First-principles data

NbNiB in Cmcm, (010) surface, no spin; DFT (r2SCAN); vacuum work function 4.96 eV